DFT results

Cr5RhIr6 (Immm, no. 71) | DFT (r2SCAN) | sizes of spin moments (with spin-orbit coupling, Cr): 2.60 μB | sizes of spin moments (with spin-orbit coupling, Rh): 0.45 μB
Y2ScAl6 (P6/mmm, no. 191) | DFT (r2SCAN) | states at the Fermi level per eV per atom of its element (Y 4d): 0.61 | states at the Fermi level per eV per atom of its element (Sc 3d): 0.75 | states at the Fermi level per eV per atom of its element (Al 3p): 0.19
LaAg4Zn8 (I4/mmm) | DFT (r2SCAN) | electrons per atom (filled shells, La 5d): 3.0 | band centre from the Fermi level (filled shells, La 5d): -1.89 eV | electrons per atom (filled shells, La 4f): 0.1 | band centre from the Fermi level (filled shells, La 4f): -1.95 eV | electrons per atom (filled shells, Ag 4d): 9.8 | band centre from the Fermi level (filled shells, Ag 4d): -5.33 eV
CsNa(SH)2 (I4/m, no. 87) | r2SCAN+SOC | valence spin splitting: 0.00 meV | valence spin splitting coefficient α: 0.00 eV Å | conduction spin splitting: 0.00 meV | conduction spin splitting coefficient α: 0.00 eV Å
Sc2ZrRh4Zn (R-3m, no. 166) | DFT (r2SCAN) | volume: 16 Å³ per atom
In3Ga8Sn (P3m1, no. 156) | DFT (r2SCAN) | electrons per atom (filled shells, Ga 4p): 1.8 | band centre from the Fermi level (filled shells, Ga 4p): -4.29 eV | electrons per atom (filled shells, Sn 5s): 1.6 | band centre from the Fermi level (filled shells, Sn 5s): -6.06 eV | electrons per atom (filled shells, Sn 5p): 2.0 | band centre from the Fermi level (filled shells, Sn 5p): -3.26 eV
Rh2NiGe (Fmmm, no. 69) | DFT (r2SCAN) | electrons per atom (filled shells, Ge 4p): 2.7 | band centre from the Fermi level (filled shells, Ge 4p): -4.73 eV
BaFe4InO7 (P2_1, no. 4) | r2SCAN+U | mean Bader charge (Ba): 1.59 e | mean Bader charge (Fe): 1.44 e | mean Bader charge (In): 1.99 e | mean Bader charge (O): -1.34 e
Li4DyY3S8 (R-3m, no. 166) | r2SCAN shifted to the HSE06 gap | refractive index at long wavelengths: 2.32 | electronic permittivity: 5.36 | refractive index at 589 nm: 2.43 | birefringence at long wavelengths: 0.088 | birefringence at 589 nm: 0.108 | Abbe number: 15
Pd5Cu7 (C2/m) | DFT (r2SCAN) | resistivity times mean free path along worst axis: 13.7 ×10⁻¹⁶ Ω m²
Y5ZrIn6 (C2/m, no. 12) | DFT (r2SCAN) | formation energy: -0.6 eV per atom
corundum-type Mg4Ta2O9 (P-3c1) | DFT (r2SCAN) | electron density of states mass: 1.4 m_e | effective density of conduction states at 300 K: 4.1e+19 per cm³ | distance to the next conduction band: 0.22 eV | hole mass: 3.4 m_e | hole density of states mass: 7.8 m_e | effective density of valence states at 300 K: 5.4e+20 per cm³